crystal; symmetry; system; method; resistivity times electron mean free path (same λ for all states, from the directional mean of the conductivity) [×10⁻¹⁶ Ω m²]
Rh₃Te₄; C2/m; relaxed using the r2SCAN functional, b the shortest axis and a the longest; hybrid DFT (HSE06); 22.3